DFT results

Formula	Case	Theory	Remark	Result
F_O defect in a-In-Ga-Zn-O with a cation ratio of In:Ga:Zn = 1:3:2	at an O site originally bonded to Ga at 1.85 Å, Ga at 1.87 Å, Ga at 1.89 Å	DD-PBE0	a learned potential made the glass; not checked against measurements; one site in one model	energy change on filling the oxygen vacancy from ½F2 (charge 0 before and +1 after, Fermi level at the conduction band edge, negative if favourable) -3.29 eV; energy change on filling the oxygen vacancy from ½F2 (charge +2 before and +1 after, Fermi level at the conduction band edge, negative if favourable) -3.89 eV
substitutional fluorine impurity (F_O) in low-density (5.24 g cm⁻³) amorphous InGaZnO4	at an O site originally bonded to Zn at 1.99 Å, Zn at 2.00 Å, In at 2.05 Å, In at 2.16 Å	DD-PBE0	a learned potential made the glass; not checked against measurements; one site in one model; includes a lasting rearrangement of the glass	energy change on filling the oxygen vacancy from ½F2 (charge 0 before and +1 after, Fermi level at the conduction band edge, negative if favourable) -3.80 eV